Computed values

With r²SCAN, we obtain for Al replacing C in MgSnC2O6 (space group R-3, #148) (1 in every 14 substituted) an average nearest-neighbor distance at the 3-coordinate dopant site of 1.873 Å and a change in average atomic volume of 2.139 %.
Calculations on Si replacing O (site 3 of 4) in CaGe2O5 (space group Pbam, #55) (1 in every 20 substituted) with HSE yield an average nearest-neighbor distance at the 3-coordinate dopant site of 1.887 Å and a change in average atomic volume of 10.28 %.